DFT results

1. CoHfMoTi [P4mm]: PBEsol mean density of states in a window of roughly ±0.2 eV centred on EF 0.912 states/eV per atom, mean magnitude of the group velocity on the Fermi surface 3.030 10⁵ m/s, spin polarization ratio near the Fermi energy -6.75 %, MAE (positive for easy axis) -0.003 meV per atom, magnetocrystalline anisotropy energy density (positive for an easy axis) -0.035 MJ/m³, orbital magnetic moment of the most magnetic element 0.029 Bohr magnetons
2. C4H5BrN2O [P-1], pressurized to 2 GPa: optB88-vdW hole effective mass (harmonic mean over directions) 2.638 m_e
3. HgLi2Se4Si [Fmm2]: HSE06 computed energy band gap 2.2 eV
4. ordered Sn0.5Ge1.5Pb3 [I-4m2], -3% biaxial strain parallel to (001): BLYP mean density of states in a window of roughly ±0.2 eV centred on EF 0.172 states/eV per atom
5. PdSn4 [Ccce]: AM05 computed energy band gap 0.0 eV
6. C2Mn6O [Cmmm]: HSE06 mean density of states in a window of roughly ±0.4 eV centred on EF 0.261 states/eV per atom, spin polarization ratio near the Fermi energy -22.32 %, largest local magnetic moment (spin contribution) 3.690 Bohr magnetons
7. AgCu2In5 [Cm], -1.6% biaxial strain in the (001) plane: PET-OMAD-S (machine-learned potential) average volume per atom 20 Å^3/atom
8. CdCo2Nd [Pmma]: PBEsol+SOC (remark: 4f moments left out) mean density of states in a window of roughly ±0.2 eV centred on EF 1.112 states/eV per atom, largest local magnetic moment (spin contribution) 1.400 Bohr magnetons, maximum absolute local orbital moment 0.109 Bohr magnetons